Calculations on the Nb-F pair (Nb(Zr)–F(i)) in m-ZrO2 (charge +1, spin 1/2, about C1 symmetry, nucleus: O with 1 F at 2.11 Å, 3 Zr at 2.20 to 2.25 Å and 1 O at 2.25 Å, with the most spin) with HSE06 hybrid DFT (remark: a lower, rearranged state exists) yield a smallest-magnitude principal value of the ¹⁷O hyperfine tensor of 55.0 MHz, an intermediate-magnitude principal value of the ¹⁷O hyperfine tensor of 55.2 MHz, a largest-magnitude principal value of the ¹⁷O hyperfine tensor of -297 MHz and a core-polarization contribution to the ¹⁷O isotropic hyperfine coupling constant of 101 MHz.
Calculations on the C-vacancy pair (C(Al)–V(Al)) in corundum (Al2O3) (charge +3, spin 5/2, about C1 symmetry, nucleus: O with 4 Al at 1.87 to 1.98 Å, 9.23 Å from the atom with the most spin) with HSE06 hybrid DFT yield a smallest-magnitude principal value of the ¹⁷O hyperfine tensor of -0.53 MHz, an intermediate-magnitude principal value of the ¹⁷O hyperfine tensor of -0.77 MHz, a largest-magnitude principal value of the ¹⁷O hyperfine tensor of -15.6 MHz and a core-polarization contribution to the ¹⁷O isotropic hyperfine coupling constant of 4.16 MHz.
With HSE06 hybrid DFT, we obtain for the Sr-W pair (Sr(Hf)–W(Hf)) in baddeleyite-type HfO2 (charge +1, spin 1/2, about C1 symmetry, nucleus: O with 2 Hf at 2.03 to 2.08 Å, 1 O at 2.07 Å and 1 Sr at 2.37 Å, with the most spin) (remark: this charge is never the stable one) a smallest-magnitude principal value of the ¹⁷O hyperfine tensor of 29.0 MHz, an intermediate-magnitude principal value of the ¹⁷O hyperfine tensor of 30.8 MHz, a largest-magnitude principal value of the ¹⁷O hyperfine tensor of -230 MHz and a core-polarization contribution to the ¹⁷O isotropic hyperfine coupling constant of 74.6 MHz.
With HSE06 hybrid DFT, we obtain for the Si-W pair (Si(Hf)–W(Hf)) in ZrHfO4 (space group Pc) (polar orthorhombic phase, Hf and Zr in alternate (001) planes, charge -1, spin 3/2, about C1 symmetry, nucleus: O with 2 Zr at 2.00 to 2.14 Å and 1 W at 2.06 Å, 2.06 Å from the atom with the most spin) a smallest-magnitude principal value of the ¹⁷O hyperfine tensor of 0.30 MHz, an intermediate-magnitude principal value of the ¹⁷O hyperfine tensor of -4.76 MHz, a largest-magnitude principal value of the ¹⁷O hyperfine tensor of -5.95 MHz and a core-polarization contribution to the ¹⁷O isotropic hyperfine coupling constant of 1.19 MHz.
Calculations on In on Sn's site next to N on O's site in rutile SnO2 (space group P42/mnm) (charge +3, spin 1/2, about C1 symmetry, nucleus: O with 1 N at 1.36 Å and 2 Sn at 2.24 Å, 1.36 Å from the atom with the most spin) with HSE06 hybrid DFT yield a smallest-magnitude principal value of the ¹⁷O hyperfine tensor of 6.89 MHz, an intermediate-magnitude principal value of the ¹⁷O hyperfine tensor of 9.16 MHz, a largest-magnitude principal value of the ¹⁷O hyperfine tensor of -41.0 MHz and a core-polarization contribution to the ¹⁷O isotropic hyperfine coupling constant of 10.9 MHz.
With HSE06 hybrid DFT, we obtain for N on O's site next to N on O's site in HfSiO4 (space group I41/amd) (charge +1, spin 1/2, about C1 symmetry, nucleus: O with 1 Si at 1.62 Å and 2 Hf at 2.07 to 2.40 Å, 2.62 Å from the atom with the most spin) (remark: a lower, rearranged state exists) a smallest-magnitude principal value of the ¹⁷O hyperfine tensor of 6.16 MHz, an intermediate-magnitude principal value of the ¹⁷O hyperfine tensor of 6.28 MHz, a largest-magnitude principal value of the ¹⁷O hyperfine tensor of -8.96 MHz and a core-polarization contribution to the ¹⁷O isotropic hyperfine coupling constant of 3.83 MHz.
Calculations on Fe on Ga's site next to Zn on Ga's site in beta-Ga2O3 (space group C2/m) (charge -1, spin 5/2, on the Ga site with 4 O at a mean 1.84 Å and the Ga site with 6 O at a mean 2.00 Å, about C1 symmetry, nucleus: O with 3 Ga at 1.86 to 2.08 Å and 1 Fe at 2.07 Å, 2.07 Å from the atom with the most spin) with HSE06 hybrid DFT yield a smallest-magnitude principal value of the ¹⁷O hyperfine tensor of -6.83 MHz, an intermediate-magnitude principal value of the ¹⁷O hyperfine tensor of -7.10 MHz, a largest-magnitude principal value of the ¹⁷O hyperfine tensor of -15.7 MHz and a core-polarization contribution to the ¹⁷O isotropic hyperfine coupling constant of 2.13 MHz.
With HSE06 hybrid DFT, we obtain for La on Zr's site next to a vacancy of O in ZrSiO4 (space group I41/amd) (charge +2, spin 1/2, about C1 symmetry, nucleus: O with 1 Si at 1.65 Å and 2 Zr at 2.12 to 2.88 Å, with the most spin) (remark: the defect's images may have set the spin's place) a smallest-magnitude principal value of the ¹⁷O hyperfine tensor of 38.4 MHz, an intermediate-magnitude principal value of the ¹⁷O hyperfine tensor of 39.4 MHz, a largest-magnitude principal value of the ¹⁷O hyperfine tensor of -244 MHz and a core-polarization contribution to the ¹⁷O isotropic hyperfine coupling constant of 79.7 MHz.
With HSE06 hybrid DFT, we obtain for Ti substituting for Mg (Ti(Mg)) in MgO (charge 0, spin 1, about C2h symmetry, nucleus: O with 6 Mg at 2.10 to 2.11 Å, 4.7 Å from the atom with the most spin, mean of 12 alike) a smallest-magnitude principal value of the ¹⁷O hyperfine tensor of -0.18 MHz, an intermediate-magnitude principal value of the ¹⁷O hyperfine tensor of -0.19 MHz, a largest-magnitude principal value of the ¹⁷O hyperfine tensor of -0.55 MHz and a core-polarization contribution to the ¹⁷O isotropic hyperfine coupling constant of 0.01 MHz.
Calculations on Os substituting for Si (Os(Si)) in alpha-quartz SiO2 (space group P3221) (charge +2, spin 1, about C2 symmetry, nucleus: O with 2 Si at 1.58 to 1.62 Å, 3.95 Å from the atom with the most spin, mean of 2 alike) with HSE06 hybrid DFT (remark: the ground state is unsure) yield a smallest-magnitude principal value of the ¹⁷O hyperfine tensor of 0.23 MHz, an intermediate-magnitude principal value of the ¹⁷O hyperfine tensor of 0.36 MHz, a largest-magnitude principal value of the ¹⁷O hyperfine tensor of -1.53 MHz and a core-polarization contribution to the ¹⁷O isotropic hyperfine coupling constant of 0.41 MHz.
With HSE06 hybrid DFT, we obtain for F on O's site next to Zr on Y's site in cubic Y2O3 (space group Ia-3) (charge -1, spin 1/2, on the Y site with 6 O at a mean 2.28 Å, about C1 symmetry, nucleus: O with 4 Y at 2.22 to 2.30 Å, 4.07 Å from the atom with the most spin) a smallest-magnitude principal value of the ¹⁷O hyperfine tensor of -13.2 MHz, an intermediate-magnitude principal value of the ¹⁷O hyperfine tensor of -13.8 MHz, a largest-magnitude principal value of the ¹⁷O hyperfine tensor of -24.7 MHz and a core-polarization contribution to the ¹⁷O isotropic hyperfine coupling constant of 2.34 MHz.
With HSE06 hybrid DFT, we obtain for Cr substituting for Ti (Cr(Ti)) in anatase TiO2 (charge +1, spin 1/2, about Cs symmetry, nucleus: O with 3 Ti at 1.92 to 2.00 Å, 4.1 Å from the atom with the most spin, mean of 2 alike) a smallest-magnitude principal value of the ¹⁷O hyperfine tensor of 0.17 MHz, an intermediate-magnitude principal value of the ¹⁷O hyperfine tensor of 0.23 MHz, a largest-magnitude principal value of the ¹⁷O hyperfine tensor of 1.61 MHz and a core-polarization contribution to the ¹⁷O isotropic hyperfine coupling constant of -0.51 MHz.
With HSE06 hybrid DFT, we obtain for Rh substituting for Ge (Rh(Ge)) in rutile GeO2 (space group P42/mnm) (charge +1, spin 1, about D2h symmetry, nucleus: O with 3 Ge at 1.88 to 1.90 Å, 3.92 Å from the atom with the most spin, mean of 8 alike) a smallest-magnitude principal value of the ¹⁷O hyperfine tensor of 0.10 MHz, an intermediate-magnitude principal value of the ¹⁷O hyperfine tensor of 0.17 MHz, a largest-magnitude principal value of the ¹⁷O hyperfine tensor of -1.85 MHz and a core-polarization contribution to the ¹⁷O isotropic hyperfine coupling constant of 0.42 MHz.
With HSE06 hybrid DFT, we obtain for N on O's site next to Zr on La's site in hexagonal La2O3 (space group P-3m1) (charge +3, spin 1/2, on the O site with 4 La at a mean 2.39 Å, about C1 symmetry, nucleus: O with 1 Zr at 2.14 Å and 4 La at 2.70 to 2.94 Å, 2.73 Å from the atom with the most spin) a smallest-magnitude principal value of the ¹⁷O hyperfine tensor of -3.05 MHz, an intermediate-magnitude principal value of the ¹⁷O hyperfine tensor of -3.21 MHz, a largest-magnitude principal value of the ¹⁷O hyperfine tensor of -15.2 MHz and a core-polarization contribution to the ¹⁷O isotropic hyperfine coupling constant of 3.17 MHz.
Calculations on N on O's site next to N on O's site in bixbyite In2O3 (space group Ia-3) (charge +2, spin 1, about C2 symmetry, nucleus: O with 4 In at 2.13 to 2.25 Å, 3.5 Å from the atom with the most spin, mean of 2 alike) with HSE06 hybrid DFT yield a smallest-magnitude principal value of the ¹⁷O hyperfine tensor of -1.42 MHz, an intermediate-magnitude principal value of the ¹⁷O hyperfine tensor of -1.42 MHz, a largest-magnitude principal value of the ¹⁷O hyperfine tensor of -4.30 MHz and a core-polarization contribution to the ¹⁷O isotropic hyperfine coupling constant of 0.68 MHz.
With HSE06 hybrid DFT, we obtain for Al on Si's site next to P on Si's site in Si2N2O (space group Cmc21) (charge -1, spin 1/2, about C1 symmetry, nucleus: O with 1 P at 1.61 Å and 1 Al at 1.78 Å, 1.61 Å from the atom with the most spin) (remark: this charge is never the stable one) a smallest-magnitude principal value of the ¹⁷O hyperfine tensor of -49.9 MHz, an intermediate-magnitude principal value of the ¹⁷O hyperfine tensor of -53.5 MHz, a largest-magnitude principal value of the ¹⁷O hyperfine tensor of -149 MHz and a core-polarization contribution to the ¹⁷O isotropic hyperfine coupling constant of 25.4 MHz.
With HSE06 hybrid DFT, we obtain for the Li-S pair (Li(Zn)–S(O)) in ZnO (charge 0, spin 1/2, about Cs symmetry, nucleus: O with 4 Zn at 1.95 to 1.99 Å, 3.29 Å from the atom with the most spin, mean of 2 alike) (remark: this charge is never the stable one) a smallest-magnitude principal value of the ¹⁷O hyperfine tensor of 1.39 MHz, an intermediate-magnitude principal value of the ¹⁷O hyperfine tensor of 1.51 MHz, a largest-magnitude principal value of the ¹⁷O hyperfine tensor of -11.0 MHz and a core-polarization contribution to the ¹⁷O isotropic hyperfine coupling constant of 3.44 MHz.
Calculations on Al on Ti's site next to F on O's site in tetragonal SrTiO3 (space group I4/mcm) (charge +1, spin 1/2, on the O site with 4 Sr and 2 Ti at a mean 2.49 Å, about C1 symmetry, nucleus: O with 2 Ti at 1.94 to 1.99 Å and 3 Sr at 2.62 to 2.83 Å, 2.83 Å from the atom with the most spin) with HSE06 hybrid DFT (remark: some of the distortion may be the host's own) yield a smallest-magnitude principal value of the ¹⁷O hyperfine tensor of -0.50 MHz, an intermediate-magnitude principal value of the ¹⁷O hyperfine tensor of -0.53 MHz, a largest-magnitude principal value of the ¹⁷O hyperfine tensor of -17.0 MHz and a core-polarization contribution to the ¹⁷O isotropic hyperfine coupling constant of 4.71 MHz.